Simulation summary

MnB (manganese monoboride) [I4_1/amd, No. 141]; HSE; magnetic moment: 1.2 Bohr magnetons per atom; vs experimental value: MnB (Pnma): saturation moment per atom 0.96 μB
HfCu3 [Pm-3m]; PET-OMat-S (machine-learned potential); Hill-averaged shear modulus G_H: 25.42 GPa; VRH Young's modulus: 71.25 GPa; elastic modulus C11: 136.0 GPa; elastic modulus C12: 113.0 GPa; elastic modulus C44: 42.88 GPa; highest zone-center phonon frequency of the computed cell: 162.3 cm^-1
MoAs (molybdenum monoarsenide) [P-6m2, No. 187]; HSE; D(E) averaged from about 0.4 eV below to about 0.4 eV above E_F: 0.344 states/eV per atom
CsZnAs [P63/mmc]; GGA-PBEsol; incompressibility: 33 GPa
PtIrW2 [Pmm2, No. 25], 1 + 1 superlattice; r²SCAN; mean Ir–neighbor distance (12 nearest neighbors): 2.776 angstrom
CuInRbKCl6 [R-3m, No. 166], 2 + 2 superlattice; GGA-PBEsol; calculated band-gap energy: 0.0 eV
CuRuPdHf [P4/mmm, No. 123], 1 + 1 superlattice; r2SCAN+rVV10; D(E) averaged from about 0.4 eV below to about 0.4 eV above E_F: 0.568 states/eV per atom
TaNbS [P4mm], 1 + 1 superlattice; rVV10; mean atomic volume: 18 Å3/atom
CuYMgAsP [P3m1, No. 156], 1 + 1 superlattice; PET-OMAD-S (machine-learned potential); incompressibility: 84 GPa
IrCo3 [Imm2]; HSE12s; magnetic moment: 1.9 Bohr magnetons per atom
NbMoSe4 [R3m], 1 + 1 superlattice; TASK; D(E) averaged from about 0.4 eV below to about 0.4 eV above E_F: 0.373 states/eV per atom
zircon-type titanium orthosilicate; r²SCAN; mean atomic volume: 10 Å3/atom
ordered TaTeSe1.5S1.5 [C2, No. 5], 2 + 2 superlattice; HSE12; calculated band-gap energy: 0.0 eV
ordered PbSe0.5S0.5 [P4/mmm, No. 123], 3 + 3 superlattice; LDA; incompressibility: 62 GPa
MnMgSe2 [P4/mmm, No. 123], 1 + 1 superlattice; HSE (remark: not the ground state); calculated band-gap energy: 1.1 eV
CoIr2Mn [P4/mmm, No. 123]; GGA-PBEsol (remark: doubtful); MAE (positive for easy axis): -0.741 meV/atom; K_u: -9.541 MJ/m³